First-principles data

According to N12, a (100)-oriented slab of TiWCu (~8 Å thick, indexed on the ordered crystal's axes, outermost Cu replaced by Ag) has an average DOS within approximately ±0.2 eV of the Fermi level of 0.973 states/eV per atom, a spin polarization around the Fermi energy of 0.74 % and a highest spin magnetic moment among all atomic sites of 0.022 μ_B.

At the optPBE-vdW level, Pd2NiGe4 [R-3m, No. 166] shows an average DOS within approximately ±0.2 eV of the Fermi level of 0.407 states/eV per atom.

At the r2SCAN level, the (100) surface of Zr4RhGa [I422] (16.6 Å film) shows an average DOS within approximately ±0.2 eV of the Fermi level of 0.894 states/eV per atom.

According to r2SCAN, a (0001)-oriented slab of Cr2Mn (approximately 12 Å thick, {111} in cubic notation, with vanadium replacing the outermost chromium) has an average DOS within approximately ±0.2 eV of the Fermi level of 0.994 states/eV per atom.

At the mBEEF level, the (100) surface of LuCuAs2 [P4/nmm] (5.7 Å film) shows an average DOS within approximately ±0.2 eV of the Fermi level of 0.452 states/eV per atom.

At the HSE06 level, Cu2InSe2S(010) [Cc, No. 9] (5.9 Å slab) shows an average DOS within approximately ±0.2 eV of the Fermi level of 0.466 states/eV per atom.

At the r2SCAN+D3(BJ)-ATM level, CaMg6Zn6(10-11) [P6/mmm, No. 191] (12.6 Å slab) (remark: doubtful) shows an average DOS within approximately ±0.2 eV of the Fermi level of 0.321 states/eV per atom.

At the LDA level, a (101) film of Pt4Ag (about 10 Å thick ({531} on the underlying cubic axes), with Pd for the outermost Pt) shows an average DOS within approximately ±0.2 eV of the Fermi level of 1.492 states/eV per atom.

At the HSE06 level, the (100) surface of HfNb4N5 [I4/m] (7.0 Å film) shows an average DOS within approximately ±0.2 eV of the Fermi level of 0.294 states/eV per atom.

According to r2SCAN, V3PtN(100) [C2/m, No. 12] (8.8 Å slab) has an average DOS within approximately ±0.2 eV of the Fermi level of 0.895 states/eV per atom.

At the HSE06 level, Pd8SbSe2(100) [C2/m, No. 12] (13.9 Å slab) shows an average DOS within approximately ±0.2 eV of the Fermi level of 0.321 states/eV per atom.

According to WC, the (010) surface of TiMo3 [Cmmm] (9.0 Å film) (remark: doubtful) has an average DOS within approximately ±0.2 eV of the Fermi level of 1.147 states/eV per atom.

At the r2SCAN+SOC level, the (110) surface of HgSb2 [I41/amd] (6.2 Å film) (remark: doubtful) shows an average DOS within approximately ±0.2 eV of the Fermi level of 0.641 states/eV per atom.

According to HSE06, D019 Fe3Ge(10-10) (8.8 Å slab) has an average DOS within approximately ±0.2 eV of the Fermi level of 0.323 states/eV per atom, a spin polarization around the Fermi energy of -31.28 % and a highest spin magnetic moment among all atomic sites of 3.050 μ_B.

At the BEEF-vdW level, a (100)-oriented slab of Ba3Al2GeSi (~11 Å thick, indexed on the ordered crystal's axes, outermost Al replaced by Mg) shows an average DOS within approximately ±0.2 eV of the Fermi level of 0.753 states/eV per atom.

According to r2SCAN, Ba6IrPt(11-20) [R-3, No. 148] (11.4 Å slab) has an average DOS within approximately ±0.2 eV of the Fermi level of 0.946 states/eV per atom.